Simulation summary

| crystal | symmetry | system | functional | result |
|---|---|---|---|---|
| Hf2AgN | P63/mmc | temperature: 300 | hybrid DFT (HSE06) | Γ_4ph/Γ_total of heat-carrying modes (300 K, BTE, HSE06) 11.2 %; phonon mean free path at 50% cumulative lattice thermal conductivity at 300 K (BTE, HSE06) 22.3 nm |
| double perovskite TiNiLa₂O₆ | - | temperature: 300 | hybrid DFT (HSE06) | Γ_4ph/Γ_total of heat-carrying modes (300 K, BTE, HSE06) 5.1 %; phonon mean free path at 50% cumulative lattice thermal conductivity at 300 K (BTE, HSE06) 69.7 nm |
| NiPbF₆ | R-3, no. 148 | temperature: 300 | hybrid DFT (HSE06) | Γ_4ph/Γ_total of heat-carrying modes (300 K, BTE, HSE06) 13.9 %; phonon mean free path at 50% cumulative lattice thermal conductivity at 300 K (BTE, HSE06) 19.0 nm |
| FeMg₂BiO₆ | R3, no. 146 | temperature: 300 | hybrid DFT (HSE06) | Γ_4ph/Γ_total of heat-carrying modes (300 K, BTE, HSE06) 3.4 %; phonon mean free path at 50% cumulative lattice thermal conductivity at 300 K (BTE, HSE06) 83.6 nm |
| V₃SnO₉ | Cc, no. 9 | temperature: 300 | hybrid DFT (HSE06) | Γ_4ph/Γ_total of heat-carrying modes (300 K, BTE, HSE06) 14.5 %; phonon mean free path at 50% cumulative lattice thermal conductivity at 300 K (BTE, HSE06) 44.6 nm; κ_L enhancement of the isotopically pure crystal over natural abundance at 300 K in HSE06 0.21 % |
| BiSbSeBr | R-3m | temperature: 300 | HSE06+D3 | Γ_4ph/Γ_total of heat-carrying modes (300 K, BTE, HSE06) 14.1 %; phonon mean free path at 50% cumulative lattice thermal conductivity at 300 K (BTE, HSE06) 17.8 nm |
| RuBaO₄ | I4₁/a, no. 88 | temperature: 300 | hybrid DFT (HSE06) | Γ_4ph/Γ_total of heat-carrying modes (300 K, BTE, HSE06) 16.1 %; phonon mean free path at 50% cumulative lattice thermal conductivity at 300 K (BTE, HSE06) 9.5 nm |
| CuBa₂TeO₆ | I4/mmm, no. 139 | temperature: 300, grain: 20 | hybrid DFT (HSE06) | Γ_4ph/Γ_total of heat-carrying modes (300 K, BTE, HSE06) 21.5 %; phonon mean free path at 50% cumulative lattice thermal conductivity at 300 K (BTE, HSE06) 5.2 nm |
| RhGdTe | F-43m, no. 216 | temperature: 300 | hybrid DFT (HSE06) | Γ_4ph/Γ_total of heat-carrying modes (300 K, BTE, HSE06) 13.6 %; phonon mean free path at 50% cumulative lattice thermal conductivity at 300 K (BTE, HSE06) 24.6 nm |
| CuGd₃O₆ | P-1, no. 2 | temperature: 300 | hybrid DFT (HSE06) | Γ_4ph/Γ_total of heat-carrying modes (300 K, BTE, HSE06) 13.0 %; phonon mean free path at 50% cumulative lattice thermal conductivity at 300 K (BTE, HSE06) 27.7 nm |
| FeBaTeO₆ | C2, no. 5 | temperature: 300 | hybrid DFT (HSE06) | Γ_4ph/Γ_total of heat-carrying modes (300 K, BTE, HSE06) 5.7 %; phonon mean free path at 50% cumulative lattice thermal conductivity at 300 K (BTE, HSE06) 21.2 nm |
| Ni2Mn3O8 | R-3m | temperature: 300 | hybrid DFT (HSE06) | Γ_4ph/Γ_total of heat-carrying modes (300 K, BTE, HSE06) 3.7 %; phonon mean free path at 50% cumulative lattice thermal conductivity at 300 K (BTE, HSE06) 50.9 nm |
| IrMg₃O₆ | R-3, no. 148 | temperature: 300 | hybrid DFT (HSE06) | Γ_4ph/Γ_total of heat-carrying modes (300 K, BTE, HSE06) 6.1 %; phonon mean free path at 50% cumulative lattice thermal conductivity at 300 K (BTE, HSE06) 32.7 nm |
| manganese tungstate | P2/c, no. 13 | temperature: 300 | hybrid DFT (HSE06) | Γ_4ph/Γ_total of heat-carrying modes (300 K, BTE, HSE06) 6.1 %; phonon mean free path at 50% cumulative lattice thermal conductivity at 300 K (BTE, HSE06) 13.1 nm |
| IrMnO₄ | I4₁md, no. 109 | temperature: 300 | hybrid DFT (HSE06) | Γ_4ph/Γ_total of heat-carrying modes (300 K, BTE, HSE06) 1.7 %; phonon mean free path at 50% cumulative lattice thermal conductivity at 300 K (BTE, HSE06) 184.6 nm |
| GeV₃O₉ | P42₁2, no. 90 | temperature: 300 | hybrid DFT (HSE06) | Γ_4ph/Γ_total of heat-carrying modes (300 K, BTE, HSE06) 15.6 %; phonon mean free path at 50% cumulative lattice thermal conductivity at 300 K (BTE, HSE06) 22.5 nm; κ_L enhancement of the isotopically pure crystal over natural abundance at 300 K in HSE06 0.61 % |
| NiSO4 | Pnma | temperature: 300 | hybrid DFT (HSE06) | Γ_4ph/Γ_total of heat-carrying modes (300 K, BTE, HSE06) 16.7 %; phonon mean free path at 50% cumulative lattice thermal conductivity at 300 K (BTE, HSE06) 9.3 nm |
| ZrCrO₄ | C2/c, no. 15 | temperature: 300 | hybrid DFT (HSE06) | Γ_4ph/Γ_total of heat-carrying modes (300 K, BTE, HSE06) 4.9 %; phonon mean free path at 50% cumulative lattice thermal conductivity at 300 K (BTE, HSE06) 18.8 nm |
| chalcopyrite cadmium germanium arsenide | - | temperature: 300 | hybrid DFT (HSE06) | Γ_4ph/Γ_total of heat-carrying modes (300 K, BTE, HSE06) 12.1 %; phonon mean free path at 50% cumulative lattice thermal conductivity at 300 K (BTE, HSE06) 255.5 nm |
| rhombohedral bismuth ferrite | R3c, no. 161 | temperature: 300 | hybrid DFT (HSE06) | Γ_4ph/Γ_total of heat-carrying modes (300 K, BTE, HSE06) 17.9 %; phonon mean free path at 50% cumulative lattice thermal conductivity at 300 K (BTE, HSE06) 35.1 nm |
| LiCrP2O7 | C2 | temperature: 300 | hybrid DFT (HSE06) | Γ_4ph/Γ_total of heat-carrying modes (300 K, BTE, HSE06) 28.6 %; phonon mean free path at 50% cumulative lattice thermal conductivity at 300 K (BTE, HSE06) 13.3 nm |
| vanadium dioxide(M1) | P2₁/c, no. 14 | temperature: 300 | hybrid DFT (HSE06) | Γ_4ph/Γ_total of heat-carrying modes (300 K, BTE, HSE06) 8.4 %; phonon mean free path at 50% cumulative lattice thermal conductivity at 300 K (BTE, HSE06) 9.3 nm |
| HfPS | Immm, no. 71 | temperature: 300 | hybrid DFT (HSE06) | Γ_4ph/Γ_total of heat-carrying modes (300 K, BTE, HSE06) 3.9 %; phonon mean free path at 50% cumulative lattice thermal conductivity at 300 K (BTE, HSE06) 70.3 nm |
| FeCu₂Na₃O₆ | C2/m, no. 12 | temperature: 300 | hybrid DFT (HSE06) | Γ_4ph/Γ_total of heat-carrying modes (300 K, BTE, HSE06) 5.9 %; phonon mean free path at 50% cumulative lattice thermal conductivity at 300 K (BTE, HSE06) 28.7 nm |